First-principles data

Pd2Ge (space group Pnma); r²SCAN; interband ε2 (3 eV) 12; interband ε2 (5 eV) 7.2
titanium phosphide (space group P6₃/mmc); r²SCAN; volume 16 Å³/atom
Ni₅Na₂O₁₀ (space group P1̄); r2SCAN+U; volume 11 Å³/atom
Ni4Au2Si7 (space group C2/m); r²SCAN; shear modulus 72.9 GPa; Young's modulus 191 GPa; Poisson ratio 0.31; density 7.65 g/cm³; hydrostatic bulk modulus 166 GPa; universal anisotropy index 0.81
Sc4OsGa3 (space group P4/mmm); r²SCAN; nearest neighbours (Sc–Os) 2.77 Å; nearest neighbours (Sc–Ga) 2.87 Å
Ba2Mn2PuN6 (space group R-3m); r²SCAN; mean Bader charge (Ba) 1.51 e; mean Bader charge (Mn) 1.27 e; mean Bader charge (Pu) 2.11 e; mean Bader charge (N) -1.28 e
CePd6Bi (space group P4/mmm); r²SCAN; electrons per atom (filled shells, Bi 6s) 1.7; band centre from the Fermi level (filled shells, Bi 6s) -11.42 eV; electrons per atom (filled shells, Bi 6p) 3.1; band centre from the Fermi level (filled shells, Bi 6p) -4.36 eV
Pt₄Y₃Ca (space group Pm); r²SCAN; nearest neighbours (Pt–Pt) 2.83 Å; nearest neighbours (Y–Pt) 2.87 Å; nearest neighbours (Ca–Pt) 2.93 Å